Simulation summary

formula; symmetry; functional; result
monoclinic Cs₂CrNp₂S₆; #12; r2SCAN+rVV10; "mean Bader charge (Cs) 0.81 e; mean Bader charge (Cr) 1.42 e; mean Bader charge (Np) 1.96 e; mean Bader charge (S) -1.16 e"
RbKAs2P; Fmmm; r2SCAN+rVV10; "mean Bader charge (Rb) 0.76 e; mean Bader charge (K) 0.80 e; mean Bader charge (As) -0.46 e; mean Bader charge (P) -0.63 e"
orthorhombic Fe₆NiPd₅; #71; DFT (r2SCAN); "mean Bader charge (Fe) 0.53 e; mean Bader charge (Ni) -0.16 e; mean Bader charge (Pd) -0.60 e"
triclinic C₁₄H₂₄N₆O₁₂S₂Zn; #2; r2SCAN+rVV10; "mean Bader charge (N) -1.33 e; mean Bader charge (H) 0.32 e; mean Bader charge (Zn) 1.44 e; mean Bader charge (C) 0.83 e; mean Bader charge (O) -1.27 e; mean Bader charge (S) 1.27 e"
orthorhombic MoRhIr₂; #40; DFT (r2SCAN); "mean Bader charge (Mo) 1.16 e; mean Bader charge (Rh) -0.22 e; mean Bader charge (Ir) -0.47 e"
tetragonal YCo₂B₂; #139; DFT (r2SCAN); "mean Bader charge (Y) 1.77 e; mean Bader charge (Co) -0.23 e; mean Bader charge (B) -0.65 e"
BaAg2S2; I41/amd; r2SCAN+rVV10; "mean Bader charge (Ag) 0.28 e; mean Bader charge (Ba) 1.49 e; mean Bader charge (S) -1.02 e"
monoclinic LiCoF₄; #14; r2SCAN+U; "mean Bader charge (Li) 0.92 e; mean Bader charge (Co) 2.01 e; mean Bader charge (F) -0.73 e"